Computed values

Compound	Symmetry	Functional	Remark	E_f [eV per atom]
tetragonal N7Sc4Y3	I4mm	rVV10	doubtful: it includes the strain energy of another functional's geometry	-1.9